First-principles data

[harmonic transition-state theory on rev-vdW-DF2] the reaction Al(CH3)Cl2* → Al(CH3)Cl* + Cl* on Al/Sc-terminated Al3Sc(111) (remark: this method missed its lab check on barriers): log₁₀ of the forward rate constant kf (s⁻¹) at 200 °C = 11.9, log₁₀ of the forward rate constant kf (s⁻¹) at 300 °C = 12.0, log₁₀ of the forward rate constant kf (s⁻¹) at 400 °C = 12.1, lg(k_rev/s⁻¹) at 300 °C, site-normalised, unit coverages = 10.0, common logarithm of the reaction probability per molecule striking the surface from the gas at 300 °C = 0.0